Task: estimate the DFT (PBEsol) result for Y2SbTe (space group P4/mmm, No. 123).
Answer: C13 15.59 GPa, C33 177.3 GPa, C44 22.10 GPa, Poisson's ratio (Hill) 0.267, longitudinal sound speed in the polycrystalline material 4.347 km s⁻¹ and transverse acoustic velocity vT in polycrystalline form 2.451 km s⁻¹

Task: estimate the rVV10 result for Sn3Br2I4 (space group P-3m1, No. 164).
Answer: C13 12.90 GPa, C33 23.63 GPa, C44 7.04 GPa and Poisson's ratio (Hill) 0.321

Task: estimate the DFT (PBEsol) result for Ti2MoAl (space group P4/mmm, No. 123).
Answer: C13 99.73 GPa, C33 210.6 GPa, C44 53.17 GPa, Poisson's ratio (Hill) 0.314, longitudinal sound speed in the polycrystalline material 6.280 km s⁻¹ and transverse acoustic velocity vT in polycrystalline form 3.270 km s⁻¹

Task: estimate the DFT (PBEsol) result for MgHg2ZnS4 (space group P3m1).
Answer: C13 45.16 GPa, C33 106.5 GPa, C44 16.05 GPa and Poisson's ratio (Hill) 0.364

Task: estimate the DFT (PBEsol) result for TaMoAs2 (space group P-3m1, No. 164).
Answer: C13 159.4 GPa, C33 383.4 GPa, C44 205.1 GPa, Poisson's ratio (Hill) 0.239, longitudinal sound speed in the polycrystalline material 5.722 km s⁻¹ and transverse acoustic velocity vT in polycrystalline form 3.349 km s⁻¹